DFT results

ωB97M-V without VV10//ωB97X-D3(BJ) predicts that gaseous MoH5 (name: molybdenum pentahydride) (remark: not checked against measurements) has a mean static electronic polarizability of 7.39 Å³.

ωB97M-V without VV10//ωB97X-D3(BJ) predicts that gaseous TeCl(SMe) (name: chloro(methanethiolato)tellurium) (remark: not checked against measurements) has a mean static electronic polarizability of 13.5 Å³.

ωB97M-V without VV10//ωB97X-D3(BJ) gives gaseous YF (name: yttrium monofluoride) (remark: not checked against measurements) a mean static electronic polarizability of 17.5 Å³.

ωB97M-V without VV10//ωB97X-D3(BJ) predicts that gaseous YBr2 (name: yttrium dibromide) (remark: not checked against measurements) has a mean static electronic polarizability of 19.0 Å³.

ωB97M-V without VV10//ωB97X-D3(BJ) predicts that gaseous Si(OtBu) (name: (tert-butoxo)silicon) (remark: not checked against measurements) has a mean static electronic polarizability of 13.7 Å³.

ωB97M-V without VV10//ωB97X-D3(BJ) gives gaseous Rh(acac)(C2H4)2 (name: (acetylacetonato)bis(ethylene)rhodium) (remark: not checked against measurements) a mean static electronic polarizability of 23.3 Å³.

ωB97M-V without VV10//ωB97X-D3(BJ) predicts that gaseous ZnHI (name: hydridoiodozinc) (remark: not checked against measurements) has a mean static electronic polarizability of 9.15 Å³.

ωB97M-V without VV10//ωB97X-D3(BJ) predicts that gaseous GaMe2(NH3) (name: amminedimethylgallium) (remark: not checked against measurements) has a mean static electronic polarizability of 12.8 Å³.

ωB97M-V without VV10//ωB97X-D3(BJ) gives gaseous GaMe(OEt) (name: ethoxo(methyl)gallium) (remark: not checked against measurements) a mean static electronic polarizability of 12.1 Å³.

ωB97M-V without VV10//ωB97X-D3(BJ) gives gaseous CrO2H(OiPr) (name: hydrido(isopropoxo)dioxochromium) (remark: not checked against measurements) a mean static electronic polarizability of 12.2 Å³.

ωB97M-V without VV10//ωB97X-D3(BJ) predicts that gaseous SiH(CF3) (name: hydrido(trifluoromethyl)silicon) (remark: not checked against measurements) has a mean static electronic polarizability of 7.04 Å³.

ωB97M-V without VV10//ωB97X-D3(BJ) predicts that gaseous GaCl (name: gallium monochloride) (remark: not checked against measurements) has a mean static electronic polarizability of 7.16 Å³.